First-principles data

formula; space group; case; method; remark; result
ordered Hg0.5Cd0.5Se0.75Te0.25; Pm, No. 6; -; HSE06; -; theoretical energy band gap 0.28 eV
Al2S2Se; Imm2, No. 44; -; PBEsol; -; "reciprocal of the direction-averaged inverse hole effective mass 0.765 m₀; Voigt–Reuss–Hill shear modulus 20.64 GPa; VRH-averaged elastic modulus E 51.29 GPa; ν_VRH 0.242; polycrystalline longitudinal elastic wave velocity vl 4.541 km s⁻¹"
Na4H2ClBr; P2/m, No. 10; at 6 GPa; r²SCAN; without LO-TO splitting; top zone-centre optical mode 843 cm-1
ordered Hg0.25Zn0.75S0.25Te0.75; P3m1, No. 156; +0.8% biaxial strain in the (10-10) plane; PBEsol; -; softest optical mode frequency at q = 0 (negative if unstable) 22.37 cm-1
WMoPtAl; F-43m, No. 216; -; MACE-MPA-0 (machine-learned potential); -; bulk elastic modulus 284 GPa
Ga4NP2Sb; P3m1, No. 156; +2% uniaxial strain along [1-100]; r2SCAN+rVV10; -; D(E) averaged from about 0.2 eV below to about 0.2 eV above EF 0.089 states/eV per atom
Ba2Ca2O2SeTe; P3m1, No. 156; -; SevenNet-0 (machine-learned potential); -; softest optical mode frequency at q = 0 (negative if unstable) 39.44 cm-1
Zn3Ga2Se6; R3; -1% uniaxial strain along [0001]; SG4; -; "strain energy 0.735 meV per atom; uniaxial stress (+ tensile, − compressive) -0.942 GPa"
Rb5KO2Te; P4/mmm; -; SevenNet-l3i5 (machine-learned potential); -; mean atomic volume 39.4 Å³ per atom
Zn6SnO8; Fm-3m, No. 225; -; PBEsol; -; "softest optical mode frequency at q = 0 (negative if unstable) 59.70 cm-1; optical anisotropy Δn (ne − no) 0.000"
Na2SrMgBi2; P-4m2, No. 115; -; PBEsol; -; "Voigt–Reuss–Hill shear modulus 8.38 GPa; VRH-averaged elastic modulus E 22.07 GPa; C11 36.01 GPa; C12 9.90 GPa; C13 12.30 GPa; C33 40.00 GPa"
ordered NaHgTe0.5Se0.5; C2/m, No. 12; -; r²SCAN; -; "density ρ 5.820 g/cc; mean nearest-neighbor separation 2.686 Å; lattice parameter a 18.83 Å; b-axis length 5.555 Å; lattice parameter c 7.707 Å; angle between the a and c axes of the conventional cell 112.3 °"
ZrNi5; Cmmm, No. 65; on the lattice of TiNi5; PBEsol; -; D(E) averaged from about 0.2 eV below to about 0.2 eV above EF 0.891 states/eV per atom
ordered In0.4Sc0.6N; R3m, No. 160; -; MACE-MPA-0 (machine-learned potential); without LO-TO splitting; top zone-centre optical mode 594 cm-1
ZrCo3B; Pm-3m; -; LDA; doubtful: the average over energy may be far from the value at the Fermi level itself, and can even change the other way; D(E) averaged from about 0.2 eV below to about 0.2 eV above EF 0.187 states/eV per atom
Mg3Ge2CN6; C2/m, No. 12; -; PBEsol; -; electron effective mass m* 0.49 m₀
La2NiSi3; Pmm2, No. 25; -; HSE06; -; E_f -0.86 eV/atom
CdO; R3m, No. 160; -1% uniaxial strain along [0001]; PET-OMat-S+D3(BJ) (machine-learned potential); -; softest optical mode frequency at q = 0 (negative if unstable) 46.26 cm-1
In5P3S3; Pmm2; -; r²SCAN; -; mean atomic volume 26.8 Å³ per atom
RbKCaH4; I4mm, No. 107; -; SevenNet-l3i5 (machine-learned potential); without LO-TO splitting; top zone-centre optical mode 1017 cm-1
Ga7P2As2Sb3; R3m; on the lattice of In7P2As2Sb3; r²SCAN; -; softest optical mode frequency at q = 0 (negative if unstable) 29.73 cm-1
Mg4GeSe5; I4/m, No. 87; -; TASK; -; electron effective mass m* 0.15 m₀
BaRhO6I; P312; -; r2SCAN+D3(BJ); -; "softest optical mode frequency at q = 0 (negative if unstable) 95.84 cm-1; ε∞ (isotropic average) 4.324; isotropically averaged refractive index n(λ → ∞) 2.079; optical anisotropy Δn (ne − no) -0.429"
Al3B4N7; R3m, No. 160; -; PBEsol; -; E_f -1.07 eV/atom